We ran DFT-HSE06 on beryllium incorporated on the aluminum sublattice (next to 3 C) in Al8C3N4 [R-3m, no. 166] (1 of 24 replaced) and found that its density of states within about 0.4 eV of the Fermi level is 0.082 states/eV per atom. We ran mBEEF on a neutral Sb-on-Zr antisite (17-fold site) in Zr5Sb3P [P63/mcm] (36-atom cell) and found that its density of states within about 0.4 eV of the Fermi level is 0.535 states/eV per atom. We ran r²SCAN-L on a neutral vacancy on the sulfur sublattice (site 3 of 7) in ZrSn3S7Te [P3m1, no. 156] (36-atom simulation cell) and found that its density of states within about 0.4 eV of the Fermi level is 0.193 states/eV per atom. When a neutral Cs interstitial in CsMnVCl6 [P312] (27-atom cell) is calculated with GAM, the density of states within about 0.4 eV of the Fermi level is 0.432 states/eV per atom, the spin polarisation near the Fermi level is 100 %, the net spin moment of the cell is 22 μB and the largest spin moment on one atom is 4.564 μB. We ran DFT-r2SCAN on strontium incorporated on the calcium sublattice in CaNiAsN [P4/nmm, no. 129] (1 of 8 replaced) and found that its density of states within about 0.4 eV of the Fermi level is 0.371 states/eV per atom. We ran DFT-PBEsol on HfCuGa [P-62m, no. 189] and found that its density of states within about 0.4 eV of the Fermi level is 0.349 states/eV per atom. We ran DFT-r2SCAN on silicon incorporated on the gallium sublattice in PtAuGa2 [P-3m1, no. 164] (8.33% Si substitution) and found that its density of states within about 0.4 eV of the Fermi level is 0.366 states/eV per atom. We ran WC on neutral antisite bismuth on the gold sublattice in PdAuBi6 [R-3, no. 148] (32-atom simulation cell) and found that its density of states within about 0.4 eV of the Fermi level is 0.524 states/eV per atom. We ran DFT-PBEsol on neutral antisite germanium on the palladium sublattice (site 3 of 3) in RuPd5GeSi2 [Amm2, no. 38] (36-atom simulation cell) and found that its density of states within about 0.4 eV of the Fermi level is 0.371 states/eV per atom. We ran MN15-L on a neutral Al vacancy (12-fold site) in PdAl6Ge2 [P31m] (27-atom cell) and found that its density of states within about 0.4 eV of the Fermi level is 0.250 states/eV per atom. We ran DFT (LDA) on Cr3Si [Pm-3n] and found that its density of states within about 0.4 eV of the Fermi level is 0.693 states/eV per atom. When tantalum incorporated on the niobium sublattice (6-fold site) in CaNb3O6 [Immm, no. 71] (1 of 12 replaced) is calculated with DFT-r2SCAN, the density of states within about 0.4 eV of the Fermi level is 0.324 states/eV per atom. When a neutral vacancy on the bismuth sublattice (6-fold site) in Li4Ba3Bi4 [C2/m, no. 12] (33-atom simulation cell) is calculated with DFT-HSE06, the density of states within about 0.4 eV of the Fermi level is 0.133 states/eV per atom. When bismuth incorporated on the vanadium sublattice in L12 VCo3 (1 of 8 replaced) is calculated with optB88-vdW, the density of states within about 0.4 eV of the Fermi level is 1.084 states/eV per atom. We ran MVS on selenium incorporated on the nitrogen sublattice in CaCo2B2N [I4/mmm, no. 139] (1 of 5 replaced) and found that its density of states within about 0.4 eV of the Fermi level is 0.520 states/eV per atom, its spin polarisation near the Fermi level is -58.82 %, its net spin moment of the cell is 3.131 μB and its largest spin moment on one atom is 0.967 μB. We ran rSCAN on MgCuAgGeO4 [I-4] and found that its density of states within about 0.4 eV of the Fermi level is 0.586 states/eV per atom. When magnesium incorporated on the titanium sublattice (site 1 of 3) in NbTi5C6 [P-3m1, no. 164] (1 of 20 replaced) is calculated with DFT-HSE06, the density of states within about 0.4 eV of the Fermi level is 0.144 states/eV per atom. We ran OFR2 on a neutral vacancy on the selenium sublattice (next to 2 Ta and 1 W) in TaWSe4 [Pmma, no. 51] (24-atom simulation cell) (remark: doubtful: the average over energy may be far from the value at the Fermi level itself, and can even change the other way) and found that its density of states within about 0.4 eV of the Fermi level is 0.342 states/eV per atom. We ran DFT-HSE06 on Hf2Ge [I4/mcm, no. 140] and found that its density of states within about 0.4 eV of the Fermi level is 0.320 states/eV per atom. When a neutral vacancy on the aluminum sublattice (next to 12 Ag) in Ag8Al3 [C2/m, no. 12] (33-atom simulation cell) is calculated with DFT-PBEsol, the density of states within about 0.4 eV of the Fermi level is 0.283 states/eV per atom. We ran HSEsol on Mo substituting for Ti in NiTi [Pnma] (1 in 16) and found that its density of states within about 0.4 eV of the Fermi level is 0.541 states/eV per atom. When Y3Pt2AuZn3 [P31m, no. 157] is calculated with DFT-r2SCAN, the density of states within about 0.4 eV of the Fermi level is 0.622 states/eV per atom. We ran MS-PBEl on arsenic incorporated on the copper sublattice in rhombohedral perovskite LaCuO3 (25% As substitution) and found that its density of states within about 0.4 eV of the Fermi level is 0.240 states/eV per atom. When Sr2Cu3Ga4Ge [P-4m2, no. 115] is calculated with BEEF-vdW, the density of states within about 0.4 eV of the Fermi level is 0.399 states/eV per atom. We ran DFT-HSE06 on cadmium incorporated on the calcium sublattice in Ca6Ag16N [Im-3m, no. 229] (1 of 12 replaced) and found that its density of states within about 0.4 eV of the Fermi level is 0.304 states/eV per atom. We ran DFT-PBEsol on a neutral Pd-on-Au antisite in Pd6AuZn [P4/mmm] (32-atom cell) and found that its density of states within about 0.4 eV of the Fermi level is 0.996 states/eV per atom. We ran vdW-DF2 on a neutral vacancy on the selenium sublattice in La3PSe2 [P-3m1, no. 164] (24-atom simulation cell) and found that its density of states within about 0.4 eV of the Fermi level is 0.773 states/eV per atom. When Ni2Cu3Al2In3 [Cm, no. 8] is calculated with DFT (LDA), the density of states within about 0.4 eV of the Fermi level is 0.323 states/eV per atom. We ran r²SCAN+SOC on palladium incorporated on the gold sublattice in ZrAuAl2 [P4/mmm, no. 123] (1 of 8 replaced) and found that its density of states within about 0.4 eV of the Fermi level is 0.381 states/eV per atom. When lead incorporated on the arsenic sublattice in La4BiAs2 [P2_1/m, no. 11] (1 of 8 replaced) is calculated with DFT-r2SCAN, the density of states within about 0.4 eV of the Fermi level is 0.741 states/eV per atom. When mercury incorporated on the indium sublattice (site 2 of 3) in Sr2RhPd3In4 [C222, no. 21] (1 of 12 replaced) is calculated with DFT-HSE06, the density of states within about 0.4 eV of the Fermi level is 0.410 states/eV per atom. We ran DFT-r2SCAN on Fe10GaAl5 [C2, no. 5] and found that its density of states within about 0.4 eV of the Fermi level is 0.535 states/eV per atom, its spin polarisation near the Fermi level is -49.43 % and its largest spin moment on one atom is 2.712 μB.